Simulation summary

1. bare Co(0001), surface Co atom (bonded to 9 Co, and to Br of the adsorbate; 0.1 Å above the adsorbate-free surface's top heavy atom; one of 3 alike) beside reacted HBr (split into Br (on Co) and H (on Co)), coverage 1.19 per nm²: RPBE ΔSCF on r2SCAN+rVV10 geometries (remark: its calibration, in a metal, may not carry over; other products may be lower; about the mean of a spin-split line) Fermi-referenced Co 2p3/2 XPS binding energy calibrated to a single measured peak 778.09 eV